DFT results

Task: estimate the rev-vdW-DF2 result for GeMoS2Se2 (Cm, #8) (constrained to the SnMoS2Se2 lattice).
Answer: density of states within about 0.2 eV of the Fermi level 0.442 states/eV per atom

Q: What does DFT-PBEsol give for Sn2PdAu (P-3m1, #164)?
A: The density of states within about 0.2 eV of the Fermi level is 0.354 states/eV per atom and the mean Fermi velocity is 9.389 10⁵ m/s.

Q: What does DFT-PBEsol give for ZnGeSn2N4 (I-4, #82) (biaxial ε_∥ = -0.8%, (001) plane)?
A: The density of states within about 0.2 eV of the Fermi level is 0.178 states/eV per atom, the energy relative to the unstrained cell is 0.838 meV/atom and the mean in-plane stress, positive in tension is -0.947 GPa.

Task: estimate the SCAN result for Sn4Cu3Au (P2/m, #10).
Answer: density of states within about 0.2 eV of the Fermi level 0.324 states/eV per atom

As measured, unstrained HoSb (Fm-3m) has an ordered moment of 9.3 μB (for Ho).
Q: What does DFT-PBE give for rock-salt HoSb (constrained to the HoBi lattice)?
A: The density of states within about 0.2 eV of the Fermi level is 8.905 states/eV per atom, the mean Fermi velocity is 0.326 10⁵ m/s, the spin polarisation near the Fermi level is -96.38 % and the largest spin moment on one atom is 3.643 μB.

Q: What does DFT-PBE give for Cs3Bi2 (C2/c) (+1% uniaxial strain along [100])?
A: The density of states within about 0.2 eV of the Fermi level is 1.181 states/eV per atom.

Q: What does DFT (r2SCAN) give for Ru2ThGe2 (I4/mmm, #139) (uniaxial strain ∥ [110]: -0.8%)?
A: The density of states within about 0.2 eV of the Fermi level is 0.446 states/eV per atom, the energy relative to the unstrained cell is 0.986 meV/atom and the uniaxial stress, positive in tension is -2.113 GPa.

Task: estimate the DFT (r2SCAN) result for BeGeCTe (I212121) (remark: doubtful).
Answer: density of states within about 0.2 eV of the Fermi level 0.086 states/eV per atom

Task: estimate the DFT (r2SCAN) result for InCuAg (I4mm, #107) (uniaxial strain ∥ [001]: -0.5%).
Answer: density of states within about 0.2 eV of the Fermi level 0.234 states/eV per atom and mean Fermi velocity 12.61 10⁵ m/s

Task: estimate the DFT-PBEsol result for ReTaS2Te2 (P-6m2, #187).
Answer: density of states within about 0.2 eV of the Fermi level 0.581 states/eV per atom

Task: estimate the DFT-PBE result for Sn2SbNbO6 (P4/mmm).
Answer: density of states within about 0.2 eV of the Fermi level 0.222 states/eV per atom

Q: What does DFT-PBEsol give for CoNiSi4 (P4/mmm) (+1% uniaxial strain along [001])?
A: The density of states within about 0.2 eV of the Fermi level is 0.203 states/eV per atom.